Simulation summary

Calculations on LiFe6Ga4 [R-3m] (-1.5% biaxial strain in the (0001) plane) with PW91 yield a density of states N(E) averaged over approximately EF ± 0.4 eV of 0.562 states/eV per atom, a DOS spin polarization near EF of -29.13 % and a maximum local spin moment of 1.965 μ_B. With SevenNet-0 (machine-learned potential), we obtain for GaMg3N [Pm-3m] a Hill shear modulus of 20.03 GPa, an E_Hill of 53.65 GPa, a second-order elastic constant C11 of 70.97 GPa, a second-order elastic constant C12 of 47.97 GPa, a second-order elastic constant C44 of 29.04 GPa and an isotropic Poisson ratio (VRH) of 0.339. Calculations on PtPdSe4 [P21/c] (-1% biaxial strain in the (001) plane) with optB88-vdW (remark: doubtful: the gap is so narrow that the bands may be crossed or inverted) yield a calculated lowest direct band-gap energy E_dir of 0.481 eV. With r²SCAN, we obtain for BaSrNbTiO6 [Pmmm] a formation energy from the elements of -3.33 eV/atom. Calculations on Bi2OSBr2 [P-4m2] with MACE-MPA-0+D3(BJ) (machine-learned potential) yield a lowest zone-center optical phonon frequency (negative if imaginary) of -92.66 cm-1. With HSEsol, we obtain for Pb2ZrTiO6 [Pmm2] (+1.5% biaxial strain in the (010) plane) a calculated E_gap of 3.33 eV. With PBE, we obtain for In6AsSb5 [P-4m2] a mean atomic volume of 35.3 Å3/atom. Calculations on Ga2Cu3ScO6 [C2/m] with PBE yield an electron band mass of 0.58 m_e. With PBEsol, we obtain for InAu2 [P63/mmc] a lattice parameter a of 4.748 Å, a c-axis lattice parameter of 5.685 Å, a density ρ of 15.22 g/cc and an avg. NN distance rNN of 2.775 Å. With PBEsol, we obtain for VNaS2 [C2/m] (+4.5% biaxial strain in the (001) plane) a maximum local spin moment of 1.669 μ_B, an E(ε) − E(0) of 22.57 meV atom⁻¹ and an avg. in-plane stress (+ = tension) of 4.328 GPa. With PET-OMat-S (machine-learned potential), we obtain for Co2Pd2SiGe [P3m1] (remark: doubtful: it relaxed to a cell whose proportions differ from the given one's by over 8%) a B0 of 127 GPa. Calculations on a sheet of InGaSe2 (-0.75% biaxial strain in its plane) with rev-vdW-DF2 (remark: doubtful) yield an electron affinity (EA) of 4.74 eV. As measured, unstrained NbC (Fm-3m) has a zone-centre TO phonon of 17 THz (zone-centre optical mode, TO and LO not distinguished). With SevenNet-0 (machine-learned potential), we obtain for rock-salt NbC [Fm-3m] (+1.6% biaxial strain in the (001) plane) (remark: without LO-TO splitting) a highest optical phonon frequency at Γ of 417 cm-1. With PBE, we obtain for NbAlO4 [P-4m2] (at 6 GPa) a lattice parameter a of 3.376 Å, a c-axis lattice parameter of 5.116 Å, a density ρ of 5.236 g/cc, an avg. NN distance rNN of 1.900 Å, a minimum first-shell coordination distance d_min of Al of 1.898 Å and a maximum distance from Al to its first-shell neighbors of 1.898 Å. Calculations on ScGa5N6 [Cm] with PET-MAD-S 1.6 (machine-learned potential) yield a B0 of 177 GPa. With HSE06@PBE, we obtain for AsF5 [P63/mmc] a calculated E_gap of 7.43 eV.